Calculated properties

| Crystal | Case | Functional | Remark | Segregation energy of Ce from the film's middle, negative if favorable [eV per Ce] |
|---|---|---|---|---|
| free-standing Hf₀.₅Zr₀.₅O₂ slab (parent phase: monoclinic P21/c, orientation: (001), cation layers: 6) | Hf and Zr in alternate planes, 2×1 cell, bare, doped with 1 Ce for Hf per 53 Å² cell, dopants in the second cation layer at the face with the lower vacuum level before doping | PBEsol on r2SCAN+rVV10 geometries | the same calculation in r2SCAN+rVV10 missed its lab check | -0.058 |